Computed values

When Hg2RuBr8 in P-1 is calculated with r2SCAN+rVV10, the modulus of the Ru atomic spin moment with SO coupling is 1.27 μB. We ran r2SCAN+rVV10 on OsFrCl$_6$ in No. 15 and found that its modulus of the Os atomic spin moment with SO coupling is 1.56 μB. When PaAt$_4$ in No. 12 is calculated with r2SCAN+rVV10, the modulus of the Pa atomic spin moment with SO coupling is 0.97 μB. We ran r2SCAN+rVV10 on PuFr$_2$Se$_3$ in No. 12 and found that its modulus of the Pu atomic spin moment with SO coupling is 4.14 μB, its modulus of the Se atomic spin moment with SO coupling is 0.13 μB and its total m$_s$ (with SOC) is 3.88 μB per formula unit.